First-principles data

- Fe$_3$InSn$_2$(0001) in P6/mmm, #191: r2SCAN non-dissociative CO$_2$ adsorption energy with the r2SCAN functional -0.51 eV
- Eu$_3$Ti$_2$O$_5$(001) in Immm, #71: r2SCAN non-dissociative CO$_2$ adsorption energy with the r2SCAN functional -1.58 eV